Calculated properties

[DFT-PBEsol] MgZnO2 [Pm, No. 6], +0.75% shear strain between [001] and [010]: mean distance to the nearest neighbour = 1.970 Å, shortest distance from Zn to its first shell of neighbours = 1.969 Å, longest distance from Zn to its first shell of neighbours = 1.987 Å